compound & symmetry & expt. & functional & remark & formation enthalpy [eV/atom] \\
\hline
PbGe2Cl6 & C2/m & - & SevenNet-l3i5 (machine-learned potential) & doubtful: it relaxed to a cell whose proportions differ from the given one's by over 8% & -0.95 \\
tetragonal Hf$_4$VC$_2$N$_3$ & I4mm & - & GGA-PBEsol & - & -1.38 \\
PbCd2ZnSe4 & Cm & - & PET-OMat-S (machine-learned potential) & - & -0.55 \\
orthorhombic TaW$_3$S$_4$Se$_4$ & Imm2 & - & LDA & doubtful: it includes the strain energy of another functional's geometry & -0.86 \\
rhombohedral ZnSiO$_3$ (zinc metasilicate) & R3c & ZnSiO3 (phase not stated): formation enthalpy = -294.6 kcal/mol (298 K) & vdW-DF & - & -2.27 \\
monoclinic C$_4$O$_6$ & P2$_1$/c & - & HSE06+D3(BJ) & doubtful: it includes the strain energy of another functional's geometry & -0.72 \\
trigonal SrRu$_2$Se$_6$ & P$\bar{3}$1m & - & GGA-PBEsol & - & -0.49 \\
hexagonal BaSb & P6$_3$/mmc & - & GGA-PBEsol & - & -0.97 \\
orthorhombic MgCd$_3$SeTe$_3$ & Amm2 & - & r²SCAN & - & -0.72 \\
cubic Mn$_3$Ge & Pm$\bar{3}$n & - & HSE & doubtful & 0.05 \\
TlTeS & P21/c & - & PBEsol+D3(BJ) & doubtful: it includes the strain energy of another functional's geometry & -0.07 \\
Re2SSeTe2 & P3m1 & - & r²SCAN+rVV10 & - & 0.00 \\
monoclinic HfTiCSi & Pm & - & GGA-PBEsol & - & -0.78 \\
tetragonal Pt$_2$Pd$_3$Cu & P4/mmm & - & GGA-PBEsol & - & -0.05 \\
BaCd2 & P6/mmm & - & GGA-PBEsol & - & -0.32 \\
trigonal Zr$_2$Au$_4$Cd$_3$ & P$\bar{3}$m1 & - & LDA & doubtful: it includes the strain energy of another functional's geometry & -0.41 \\
monoclinic C$_{16}$H$_{28}$CuN$_2$O$_2$ & C2/c & - & r²SCAN & doubtful: it includes the strain energy of another functional's geometry & -0.22 \\
cubic Lu$_3$InC & Pm$\bar{3}$m & - & PET-MAD-S 1.6 (machine-learned potential) & - & -0.72 \\
Cs2CuAuC4 & P4/mmm & - & LDA & - & 0.47 \\
hexagonal Ta$_2$SiC & P6$_3$/mmc & - & PET-MAD-S 1.6 (machine-learned potential) & - & -0.62 \\
AlNbO4 & P21212 & - & r²SCAN & doubtful: it includes the strain energy of another functional's geometry & -3.07 \\
CdHf2Mo & P4/mmm & - & LAK & - & -0.09 \\
trigonal Al$_2$Ga$_2$P$_3$As & P3m1 & - & GGA-PBEsol & - & -0.44 \\
cubic HfSi$_5$N$_8$ & F$\bar{4}$3m & - & AM05 & - & -1.01 \\
orthorhombic Cu$_2$CdHfSe$_4$ & Ama2 & - & SG4 & doubtful: it includes the strain energy of another functional's geometry & -0.45 \\
monoclinic AlGaSb$_2$O$_8$ & Cm & - & GGA-PBEsol & - & -1.77 \\
triclinic C$_{22}$H$_2$F$_{10}$O$_2$S$_3$ & P$\bar{1}$ & - & r²SCAN+D3(BJ) & doubtful: it includes the strain energy of another functional's geometry & -0.50 \\
tetragonal FeNi$_4$Zn$_3$ & P4/mmm & - & MACE-MPA-0 (machine-learned potential) & - & -0.19 \\
hexagonal MnMoP$_2$ & P6$_3$/mmc & - & HSE & doubtful & -0.49 \\
Na2HgMnCl6 & R3 & - & PET-OMat-S (machine-learned potential) & - & -1.38 \\
orthorhombic SrCaInN & Cmcm & - & SOGGA & doubtful: it includes the strain energy of another functional's geometry & -0.65 \\
trigonal In$_5$AlN$_3$P$_3$ & P3m1 & - & r²SCAN & - & -0.21 \\